Calculated properties

formula & system & theory & remark & C_Q (e²qQ/h) of ¹⁷O [MHz] \\
\hline
amorphous In-Zn oxide (In:Zn = 2:1) & O atom (bonded to 2 In and 2 Zn; 2.80 Å from the defect) at interstitial H (charge -1; as H on metal; nearest metals In at 1.8 Å, In at 2.0 Å, Zn at 2.9 Å, Zn at 3.1 Å and In at 3.4 Å) & HSE06 on r2SCAN geometries & such values missed their lab check; a learned potential made the glass; usually not the lowest form at this charge & 2.75 \\